Computed values

Formula  Symmetry  System  Functional  Remark  Result
cubic aluminum monophosphide  -  interstitial Pd  r²SCAN with HSE06 band edges  a lower state may be missing; a further charge may be stable  highest thermodynamically stable charge state 2 e; minimum stable charge state 0.00 e
HfZrO4  P21  Na on Zr's site, an ordered alloy  r²SCAN with HSE06 band edges  a further charge may be stable  highest thermodynamically stable charge state 1 e
magnesium aluminium oxide spinel  -  interstitial Si  DD-RSH-CAM  a lower state may be missing; the guest may have taken a host atom's site; this method missed its lab check  highest thermodynamically stable charge state 4 e
alpha-quartz GeO2  P3121  Rh on Ge's site  r²SCAN with HSE06 band edges  a charge may not be stable; the carriers may be the host's own; a further charge may be stable  highest thermodynamically stable charge state 3 e
anatase titanium(IV) oxide  I4_1/amd, tetragonal  Co substitutional on Ti  r²SCAN with HSE06 band edges  a further charge may be stable; this method missed its lab check  highest thermodynamically stable charge state 4 e; minimum stable charge state -2 e
cristobalite-like germanium(IV) selenide  I-42d, tetragonal  Er substitutional on Ge  DFT-HSE06  not checked against measurements  highest thermodynamically stable charge state 1 e; minimum stable charge state -1 e
interstitial O inside the layer in free-standing monolayer 2H-MoTe2  -  -  DFT-HSE06  a charge is only barely stable  q_max (stable charge states) 0.00 e; lowest stable charge state -1 e
BiSbTe3  P2/m  Pb on Sb's site, an ordered alloy  r²SCAN+rVV10 with HSE06 band edges  this method missed its lab check  highest thermodynamically stable charge state 0.00 e; minimum stable charge state -1 e
Zn4SeS3  P-43m, cubic  F substitutional on S, alloy with ordered site occupancies  DFT-HSE06  this method missed its lab check  highest thermodynamically stable charge state 1 e; minimum stable charge state -1 e
MgZnO2  Pmc2_1, orthorhombic  Ru substitutional on Zn, alloy with ordered site occupancies  DFT-HSE06  -  highest thermodynamically stable charge state 3 e; minimum stable charge state 0.00 e
Ga3AlP4  P-43m, cubic  B substitutional on P, alloy with ordered site occupancies  DD-RSH-CAM  -  highest thermodynamically stable charge state 0.00 e; minimum stable charge state -2 e
GaAl3P4  P-43m, cubic  Li substitutional on Al, alloy with ordered site occupancies  DFT-HSE06  -  highest thermodynamically stable charge state 4 e; minimum stable charge state -2 e
Mg3CdTe4  P-43m, cubic  Ni substitutional on Mg, alloy with ordered site occupancies  DD-RSH-CAM  this method missed its lab check  highest thermodynamically stable charge state 0.00 e; minimum stable charge state -1 e
InAl7N8  Cm, monoclinic  Ba substitutional on In, alloy with ordered site occupancies  DD-RSH-CAM  this method missed its lab check  highest thermodynamically stable charge state 3 e; minimum stable charge state -1 e
InAl3P4  P-43m  Mg on In's site, an ordered alloy  r²SCAN with HSE06 band edges  this method missed its lab check  highest thermodynamically stable charge state 0.00 e; minimum stable charge state -1 e
Ge4Se3S  P-1, triclinic  interstitial Pt, alloy with ordered site occupancies  DD-RSH-CAM  a lower state may be missing; a further charge may be stable; a charge may not be stable; this method missed its lab check  highest thermodynamically stable charge state 2 e; minimum stable charge state 0.00 e